Simulation summary

Calculations on the Si–Fe complex (SiGa–FeGa) in gallium mononitride (GaN) (charge +1, spin 5/2, about C1 symmetry, nucleus: N with 3 Ga at 1.94 to 1.96 Å and 1 Fe at 1.96 Å, 1.96 Å from the atom with the most spin) with HSE06 yield a ¹⁴N principal hyperfine coupling constant (smallest in magnitude) of 4.17 MHz, a nitrogen-14 hyperfine interaction tensor eigenvalue with the middle absolute value of 4.18 MHz, a principal ¹⁴N hyperfine coupling constant of largest magnitude of 7.20 MHz and a core contribution to A_iso(¹⁴N) of -1.62 MHz.
Calculations on the Ti–Si complex (TiAl–SiAl) in aluminium nitride (AlN) (charge 0, spin 1, about C1 symmetry, nucleus: N with 3 Al at 1.84 to 1.85 Å and 1 Ti at 2.18 Å, 2.18 Å from the atom with the most spin) with HSE06 yield a ¹⁴N principal hyperfine coupling constant (smallest in magnitude) of -1.97 MHz, a nitrogen-14 hyperfine interaction tensor eigenvalue with the middle absolute value of -2.49 MHz, a principal ¹⁴N hyperfine coupling constant of largest magnitude of -2.98 MHz and a core contribution to A_iso(¹⁴N) of -0.04 MHz.
Calculations on the C–Be complex (CB–BeB) in hexagonal boron nitride (at the measured lattice, charge -1, spin 1/2, about Cs symmetry, nucleus: N with 1 C at 1.40 Å and 2 B at 1.44 to 1.46 Å, 1.4 Å from the atom with the most spin) with HSE06 yield a ¹⁴N principal hyperfine coupling constant (smallest in magnitude) of -6.00 MHz, a nitrogen-14 hyperfine interaction tensor eigenvalue with the middle absolute value of -7.79 MHz, a principal ¹⁴N hyperfine coupling constant of largest magnitude of -7.92 MHz and a core contribution to A_iso(¹⁴N) of 0.59 MHz.
With HSE06, we obtain for the N–Mg complex (NO–MgAl) in α-aluminium oxide (#167) (charge +3, spin 1/2, about C1 symmetry, nucleus: N with 2 O at 1.34 to 1.35 Å and 1 Mg at 2.11 Å, part of the defect and with the most spin) a ¹⁴N principal hyperfine coupling constant (smallest in magnitude) of -0.38 MHz, a nitrogen-14 hyperfine interaction tensor eigenvalue with the middle absolute value of 1.24 MHz, a principal ¹⁴N hyperfine coupling constant of largest magnitude of 122 MHz and a core contribution to A_iso(¹⁴N) of -40.0 MHz.
With HSE06, we obtain for the B–Al complex (BSi–AlSi) in beta-trisilicon tetranitride (charge -1, spin 1/2, about Cs symmetry, nucleus: N with 3 Si at 1.73 to 1.75 Å, 2.84 Å from the atom with the most spin, mean of 2 alike) a ¹⁴N principal hyperfine coupling constant (smallest in magnitude) of 0.80 MHz, a nitrogen-14 hyperfine interaction tensor eigenvalue with the middle absolute value of 0.81 MHz, a principal ¹⁴N hyperfine coupling constant of largest magnitude of 11.9 MHz and a core contribution to A_iso(¹⁴N) of -3.52 MHz.